Computed values

rhenium (P6_3/mmc) | RPBE | energy of cohesion: 7.04 eV/atom; vs observed: Re (hcp, P63/mmc): cohesive energy = 769.9 kJ/mol (sublimation enthalpy at 298 K)
aluminum (Fm-3m) | r2SCAN+rVV10 | energy of cohesion: 3.74 eV/atom; vs observed: cohesive energy = 78 kcal/mol (298 K)
tungsten (Im-3m) | rev-vdW-DF2 | energy of cohesion: 8.73 eV/atom; vs observed: cohesive energy = 8.81 eV per atom (sublimation energy at 0 K)